DFT results

* reaction Ni(cyclo[C(CHCH3)CHCHCHCH])* → Ni* + cyclo[C(CHCH3)CHCHCHCH]* on Ni/Si-terminated NiSi(010) (axes b < a < c): harmonic transition-state theory on r2SCAN+rVV10//rev-vdW-DF2 (remark: the same calculation in rev-vdW-DF2 missed its lab check on barriers; a bond is so stretched that an adsorbate may be little more than its pieces; the barrier may be far too high, as the path may not begin at the reactant's lowest pose; the path may not begin at the reactant's pose) log10 of the forward rate constant in s⁻¹ (200 °C) 1.6, log10 of the forward rate constant in s⁻¹ (300 °C) 3.5, log10 of the forward rate constant in s⁻¹ (400 °C) 4.9
* dissociation of adsorbed CH3CH(CH3)OH to adsorbed CH3CH(CH2)OH and H on Ir(111) with 3.1 preadsorbed acetylacetonate ligands per nm², 1.61 nm² cell, acac: acetylacetonate: harmonic transition-state theory on r2SCAN+rVV10//rev-vdW-DF2 (remark: the same calculation in rev-vdW-DF2 missed its lab check on clean surfaces' barriers; the layer has a lower arrangement that the search missed; the layer rearranges into a higher form than its reference, and a lower one may exist; the search may have missed a lower arrangement of the layer; may be too fast, as any rise to the separated fragments isn't counted) log10 of the forward rate constant in s⁻¹ (200 °C) -1.1, log10 of the forward rate constant in s⁻¹ (300 °C) 1.2, log10 of the forward rate constant in s⁻¹ (400 °C) 2.8, log10 of the reaction probability per collision from the gas (300 °C, if the layer doesn't block it) -10.4
* ZrBr4* + H* → ZrBr3* + HBr* step on the Si-terminated ZrSi2 (021) surface (cell axes ordered c < a < b): harmonic transition-state theory on r2SCAN+rVV10//rev-vdW-DF2 (remark: the same calculation in rev-vdW-DF2 missed its lab check on barriers; the path's real top is probably higher; only an estimate, as no saddle converged) log10 of the forward rate constant in s⁻¹ (200 °C, per site at unit coverages) -9.8, log10 of the forward rate constant in s⁻¹ (300 °C, per site at unit coverages) -5.7, log10 of the forward rate constant in s⁻¹ (400 °C, per site at unit coverages) -2.8, log10 of the backward rate constant in s⁻¹ (300 °C, per site at unit coverages) 4.7
* SiH3CH3(ads) → CH3(ads) + SiH3(ads) on Mo3Si(110) (Si termination, Cl precoverage 8.9 nm⁻²), 1.35 nm² of surface per periodic cell: harmonic transition-state theory on rev-vdW-DF2 (remark: this method missed its lab check on clean surfaces' barriers; the layer rearranges into a higher form than its reference, and a lower one may exist) log10 of the forward rate constant in s⁻¹ (200 °C) -21.0, log10 of the forward rate constant in s⁻¹ (300 °C) -15.8, log10 of the forward rate constant in s⁻¹ (400 °C) -12.1, log10 of the backward rate constant in s⁻¹ (300 °C, per site at unit coverages) 0.8, log10 of the reaction probability per collision from the gas (300 °C, if the layer doesn't block it) -28.9
* reaction Ru(acac)2(CO)2* → Ru(CH3C(O)CHC(CH2)O)(acac)(CO)2* + H* on Ru(10-15), acac: acetylacetonate: harmonic transition-state theory on rev-vdW-DF2 (remark: this method missed its lab check on barriers; the barrier may be far too high, as the path may not begin at the reactant's lowest pose) log10 of the forward rate constant in s⁻¹ (200 °C) 8.6, log10 of the forward rate constant in s⁻¹ (300 °C) 9.2, log10 of the forward rate constant in s⁻¹ (400 °C) 9.7
* elementary step CHCHCHCHCH* + O* → CHCHCCHCH* + OH* on Rh(100): harmonic transition-state theory on rev-vdW-DF2 (remark: this method missed its lab check on barriers) log10 of the forward rate constant in s⁻¹ (200 °C, per site at unit coverages) 0.6, log10 of the forward rate constant in s⁻¹ (300 °C, per site at unit coverages) 2.8, log10 of the forward rate constant in s⁻¹ (400 °C, per site at unit coverages) 4.4, log10 of the backward rate constant in s⁻¹ (300 °C, per site at unit coverages) -0.7
* NH3* + O* -> NH2* + OH* on Si/Ti-terminated Ti5Si3 (0001): harmonic transition-state theory on RPBE//rev-vdW-DF2 (remark: the program warned about an electronic state; an adsorbed atom has sunk below the surface) log10 of the forward rate constant in s⁻¹ (200 °C, per site at unit coverages) -3.7, log10 of the forward rate constant in s⁻¹ (300 °C, per site at unit coverages) -0.9, log10 of the forward rate constant in s⁻¹ (400 °C, per site at unit coverages) 1.1
* surface reaction SiH2Cl2* → SiH2Cl* + Cl* on the (110) face of CsCl-type RuSi with mixed Ru–Si termination and 16.5 preadsorbed Ru per nm², 0.97 nm² of surface per periodic cell: harmonic transition-state theory on r2SCAN+rVV10//rev-vdW-DF2 (remark: the same calculation in rev-vdW-DF2 missed its lab check on clean surfaces' barriers; the program warned about an electronic state; an adsorbed state may be short-lived; it may split as it lands; the surface itself rearranges; a lower path, on which other bonds change too, may exist; the path may rise further; only an estimate, as no saddle converged) log10 of the forward rate constant in s⁻¹ (200 °C) 6.6, log10 of the forward rate constant in s⁻¹ (300 °C) 7.7, log10 of the forward rate constant in s⁻¹ (400 °C) 8.5
* reaction Cu(CF2C(O)CHC(CF3)O)(cod)* → Cu(cod)* + CF2C(O)CHC(CF3)O* on Al/Cu-terminated η2-CuAl(001) (axes b < c < a), cod: 1,5-cyclooctadiene: harmonic transition-state theory on r2SCAN+rVV10//rev-vdW-DF2 (remark: the same calculation in rev-vdW-DF2 missed its lab check on barriers) log10 of the forward rate constant in s⁻¹ (200 °C) 10.2, log10 of the forward rate constant in s⁻¹ (300 °C) 10.9, log10 of the forward rate constant in s⁻¹ (400 °C) 11.5, log10 of the backward rate constant in s⁻¹ (300 °C, per site at unit coverages) 3.2
* the reaction Al(CH3CH(CH2)CH3)I* → AlI* + CH3CH(CH2)CH3* on Al/Cu-terminated θ-CuAl2(101): harmonic transition-state theory on optB88-vdW//rev-vdW-DF2 (remark: the same calculation in rev-vdW-DF2 missed its lab check on barriers) log10 of the forward rate constant in s⁻¹ (200 °C) 3.1, log10 of the forward rate constant in s⁻¹ (300 °C) 4.8, log10 of the forward rate constant in s⁻¹ (400 °C) 5.9, log10 of the backward rate constant in s⁻¹ (300 °C, per site at unit coverages) 6.7
* reaction AlH3(N(CH3)3)* → AlH3* + N(CH3)3* on Al-terminated D023-ZrAl3(110): harmonic transition-state theory on r2SCAN+rVV10//rev-vdW-DF2 (remark: the same calculation in rev-vdW-DF2 missed its lab check on barriers) log10 of the forward rate constant in s⁻¹ (200 °C) 4.6, log10 of the forward rate constant in s⁻¹ (300 °C) 6.1, log10 of the forward rate constant in s⁻¹ (400 °C) 7.1, log10 of the backward rate constant in s⁻¹ (300 °C, per site at unit coverages) 4.0, log10 of the reaction probability per collision from the gas (300 °C) 0.0
* H loss from Co(CH2CHCH2)(CO)3* to give Co(CH2CHCH)(CO)3* and H* on the Si-terminated (111) facet of CoSi2 already carrying 8.1 Cl adatoms per nm², 1.49 nm² of surface per periodic cell: harmonic transition-state theory on RPBE//rev-vdW-DF2 (remark: the surface itself rearranges; the barrier may be too high, as the path starts above the reactants' lowest state; the layer rearranges into a higher form than its reference, and a lower one may exist; may be too fast, as any rise to the separated fragments isn't counted; the reactant is unbound in this method, so this means little) log10 of the forward rate constant in s⁻¹ (200 °C) -21.0, log10 of the forward rate constant in s⁻¹ (300 °C) -15.2, log10 of the forward rate constant in s⁻¹ (400 °C) -11.1
* reaction Sc(Me-amd)3* + H* → Sc(Me-amd)2* + HMe-amd* on Sc/Si-terminated ScSi(010) (axes c < a < b), HMe-amd: N,N'-dimethylacetamidine, Me-amd: N,N'-dimethylacetamidinate: harmonic transition-state theory on RPBE//rev-vdW-DF2 (remark: the saddle is only one stage's, and another may be higher; DFT didn't follow the whole path) log10 of the forward rate constant in s⁻¹ (200 °C, per site at unit coverages) -4.1, log10 of the forward rate constant in s⁻¹ (300 °C, per site at unit coverages) -1.1, log10 of the forward rate constant in s⁻¹ (400 °C, per site at unit coverages) 1.0, log10 of the backward rate constant in s⁻¹ (300 °C, per site at unit coverages) 1.9
* bond cleavage in adsorbed SiBr2 yielding SiBr* + Br* on the Mo/Si termination of tetragonal MoSi2(110): harmonic transition-state theory on RPBE//rev-vdW-DF2 log10 of the forward rate constant in s⁻¹ (200 °C) 8.5, log10 of the forward rate constant in s⁻¹ (300 °C) 9.2, log10 of the forward rate constant in s⁻¹ (400 °C) 9.7, log10 of the backward rate constant in s⁻¹ (300 °C, per site at unit coverages) 7.7, log10 of the reaction probability per collision from the gas (300 °C) 0.0
* reaction Pt(CO)* → Pt* + CO* on Si-terminated PtSi(011) (axes b < a < c) precovered with 12.7 Pt per nm², 1.58 nm² of surface per periodic cell: harmonic transition-state theory on optB88-vdW//rev-vdW-DF2 (remark: the same calculation in rev-vdW-DF2 missed its lab check on clean surfaces' barriers; the surface itself rearranges; the layer rearranges into a lower form than its reference; the layer has a lower arrangement that the search missed; the barrier may be too high, as the path starts above the reactants' lowest state; counts from the reactant's rearranged layer; the top may be too high, as its layer is in a higher form than the reactant's; the layer is metastable) log10 of the forward rate constant in s⁻¹ (200 °C) 3.3, log10 of the forward rate constant in s⁻¹ (300 °C) 4.8, log10 of the forward rate constant in s⁻¹ (400 °C) 6.0
* reaction Hf(CH3O)(MeCp)2(NH3)* → Hf(CH3O)(MeCp)2* + NH3* on Hf/N-terminated HfN(100): harmonic transition-state theory on rev-vdW-DF2 (remark: this method missed its lab check on barriers) log10 of the forward rate constant in s⁻¹ (200 °C) 0.1, log10 of the forward rate constant in s⁻¹ (300 °C) 2.3, log10 of the forward rate constant in s⁻¹ (400 °C) 3.8, log10 of the backward rate constant in s⁻¹ (300 °C, per site at unit coverages) -3.6